r2SCAN meta-GGA predicts that Hf₄O (Fdd2) has a 5d orbital population per Hf atom (occupied states) of 2.9, a Hf 5d-band center vs. EF (occupied states) of -1.86 eV, a 2p orbital population per O atom (occupied states) of 4.8 and an O 2p-band center vs. EF (occupied states) of -7.64 eV.

r2SCAN meta-GGA gives AmCm₃Zr₄O₁₄ (R3̄m) a 6d orbital population per Am atom (occupied states) of 1.1, a VBM-referenced center of mass of the occupied Am 6d partial DOS of -4.49 eV, a 5f orbital population per Am atom (occupied states) of 6.3, a VBM-referenced center of mass of the occupied Am 5f partial DOS of -0.65 eV, a Cm 6d electron count per atom (filled states) of 1.1 and a center of gravity of occupied Cm 6d states relative to the valence band edge Ev of -4.43 eV.

r2SCAN meta-GGA predicts that La₂Cr₃O₁₂ (Fddd) has a 5d orbital population per La atom (occupied states) of 1.0, a VBM-referenced center of mass of the occupied La 5d partial DOS of -2.71 eV, a 4f orbital population per La atom (occupied states) of 0.2, a VBM-referenced center of mass of the occupied La 4f partial DOS of -1.68 eV, a 3d orbital population per Cr atom (occupied states) of 3.9 and a VBM-referenced center of mass of the occupied Cr 3d partial DOS of -3.56 eV.

r2SCAN meta-GGA gives BaTi(PO₄)₂ (P3̄m1) a 5p orbital population per Ba atom (occupied states) of 6.0, a VBM-referenced center of mass of the occupied Ba 5p partial DOS of -10.23 eV, a 3d orbital population per Ti atom (occupied states) of 1.9, a VBM-referenced center of mass of the occupied Ti 3d partial DOS of -4.21 eV, a 3p orbital population per P atom (occupied states) of 1.0 and a VBM-referenced center of mass of the occupied P 3p partial DOS of -4.95 eV.

r2SCAN meta-GGA gives NbFeOsAl (F4̄3m) a 4d orbital population per Nb atom (occupied states) of 4.1, a VBM-referenced center of mass of the occupied Nb 4d partial DOS of -3.37 eV, a 3d orbital population per Fe atom (occupied states) of 7.0, a VBM-referenced center of mass of the occupied Fe 3d partial DOS of -1.61 eV, a 5d orbital population per Os atom (occupied states) of 7.1 and a VBM-referenced center of mass of the occupied Os 5d partial DOS of -3.06 eV.

r2SCAN meta-GGA gives Pt₂AgGa₂ (P4/mbm) a 5d orbital population per Pt atom (occupied states) of 9.0, a Pt 5d-band center vs. EF (occupied states) of -4.16 eV, a 4d orbital population per Ag atom (occupied states) of 9.8, an Ag 4d-band center vs. EF (occupied states) of -5.00 eV, a 4s orbital population per Ga atom (occupied states) of 1.1 and a Ga 4s-band center vs. EF (occupied states) of -7.96 eV.

r2SCAN meta-GGA gives mercury tetrathiocyanatocobaltate (I4̄) a 2p orbital population per N atom (occupied states) of 3.8, a VBM-referenced center of mass of the occupied N 2p partial DOS of -4.36 eV, a 3p orbital population per S atom (occupied states) of 4.3 and a VBM-referenced center of mass of the occupied S 3p partial DOS of -2.77 eV.

r2SCAN+U gives CaW(PO₄)₂ (C2/m) a 5d orbital population per W atom (occupied states) of 3.5, a VBM-referenced center of mass of the occupied W 5d partial DOS of -4.10 eV, a 3p orbital population per P atom (occupied states) of 1.0, a VBM-referenced center of mass of the occupied P 3p partial DOS of -6.74 eV, a 2p orbital population per O atom (occupied states) of 5.0 and a VBM-referenced center of mass of the occupied O 2p partial DOS of -4.57 eV.

r2SCAN meta-GGA gives Ca5AlTi3NbSi5O25 (P-1) a 3p orbital population per Al atom (occupied states) of 0.7, a VBM-referenced center of mass of the occupied Al 3p partial DOS of -3.88 eV, a 3d orbital population per Ti atom (occupied states) of 1.9, a VBM-referenced center of mass of the occupied Ti 3d partial DOS of -3.09 eV, a 4d orbital population per Nb atom (occupied states) of 2.5 and a VBM-referenced center of mass of the occupied Nb 4d partial DOS of -3.75 eV.

r2SCAN+U+rVV10 predicts that NH₄Fe(SO₄)₂ (R3) has a 2p orbital population per N atom (occupied states) of 4.2, a VBM-referenced center of mass of the occupied N 2p partial DOS of -6.49 eV, a 1s orbital population per H atom (occupied states) of 0.5, a VBM-referenced center of mass of the occupied H 1s partial DOS of -6.61 eV, a 3d orbital population per Fe atom (occupied states) of 5.6 and a VBM-referenced center of mass of the occupied Fe 3d partial DOS of -5.84 eV.

r2SCAN meta-GGA predicts that LiPbBiF₈ (I4̄) has a 6s orbital population per Pb atom (occupied states) of 0.8, a VBM-referenced center of mass of the occupied Pb 6s partial DOS of -6.84 eV, a 6p orbital population per Pb atom (occupied states) of 0.7, a VBM-referenced center of mass of the occupied Pb 6p partial DOS of -3.95 eV, a 6s orbital population per Bi atom (occupied states) of 1.9 and a VBM-referenced center of mass of the occupied Bi 6s partial DOS of -6.73 eV.

r2SCAN+rVV10 gives NaBaAsS₃ (P2₁/c) a 5p orbital population per Ba atom (occupied states) of 6.0, a VBM-referenced center of mass of the occupied Ba 5p partial DOS of -11.89 eV, a 4s orbital population per As atom (occupied states) of 1.7, a VBM-referenced center of mass of the occupied As 4s partial DOS of -10.40 eV, a 4p orbital population per As atom (occupied states) of 2.8 and a 3p orbital population per S atom (occupied states) of 4.9.

r2SCAN meta-GGA predicts that Sc₇GeS₅ (Cmcm) has a 3p orbital population per S atom (occupied states) of 4.7 and a S 3p-band center vs. EF (occupied states) of -5.53 eV.

r2SCAN+U predicts that PaPuMoO₆ (P3̄1c) has a 6d orbital population per Pa atom (occupied states) of 1.6, a VBM-referenced center of mass of the occupied Pa 6d partial DOS of -4.58 eV, a 5f orbital population per Pa atom (occupied states) of 1.5, a VBM-referenced center of mass of the occupied Pa 5f partial DOS of -3.00 eV, a 6d orbital population per Pu atom (occupied states) of 1.3 and a VBM-referenced center of mass of the occupied Pu 6d partial DOS of -4.25 eV.

r2SCAN meta-GGA gives Nb6AlSn (Pm-3) a 5p orbital population per Sn atom (occupied states) of 2.8 and a Sn 5p-band center vs. EF (occupied states) of -3.23 eV.

r2SCAN+rVV10 predicts that Tl₄OBrF (P2₁/m) has a 4p orbital population per Br atom (occupied states) of 5.3, a VBM-referenced center of mass of the occupied Br 4p partial DOS of -1.93 eV, a 2p orbital population per F atom (occupied states) of 5.6 and a VBM-referenced center of mass of the occupied F 2p partial DOS of -3.51 eV.